Simulation summary

According to r²SCAN, hexagonal Lu3NiGa2Ge3 (space group P-62m) has an atomic volume of 18.4 Å³/atom.
At the WC level, hexagonal NbMoIr6 (space group P-6m2) (+2.4% uniaxial strain parallel to [1-100]) (remark: doubtful: the average over energy may be far from the value at the Fermi level itself, and can even change the other way) shows a N(E) within ~0.2 eV of E_F of 0.499 states/eV per atom.